Simulation summary

aqueous cleavage of the B-O bond of B(OH)2-OSi(OH)3 (a cluster model of borosilicate glass) by H2O2 (keeping its O-O bond), 3 further explicit waters, etchant at 1 mol/L, associative path | LC-ωPBE-D3(BJ)/SMD//B3LYP-D4 (remark: this method missed its lab check) | Gibbs energy of the reactant complex relative to the separated reactants (25 °C) 22.7 kJ/mol | Gibbs energy of the first intermediate relative to the separated reactants (adduct, 25 °C) 47.6 kJ/mol | Gibbs energy of the second transition state relative to the separated reactants (H transfer, 25 °C) 57.4 kJ/mol | Gibbs energy of the second intermediate relative to the separated reactants (adduct, 25 °C) 59.2 kJ/mol | Gibbs energy of the third transition state relative to the separated reactants (B-O breaks, 25 °C) 62.4 kJ/mol | Gibbs energy of the product complex relative to the separated reactants (25 °C) 29.8 kJ/mol
the reaction Al(C2H5)Cl* → AlCl* + C2H5* on Al-terminated Al3Ta(110) | RPBE//rev-vdW-DF2 (remark: no saddle, and the path may rise further) | energy of the proposed path's top above the adsorbed reactant 0.59 eV